Ge(111) with a single hydrogen atom chemisorbed on each first-layer germanium atom, etch step (*Ge)GeH3 + HF(g) → *GeH + GeH3F(g) (HF breaking the last Ge-Ge back bond), 1.25 nm² cell | r²SCAN+rVV10 | Ge-F distance at the transition state (a bond that the reaction forms) 2.08 Å | Ge-H distance at the transition state (a bond that the reaction forms) 1.93 Å | fluorine–hydrogen separation in the transition state for the bond that breaks 1.08 Å | TS bond distance of the Ge–Ge bond cleaved in the reaction 2.99 Å | lower bound on the wavenumber of the unstable (imaginary) mode at the TS 513 cm⁻¹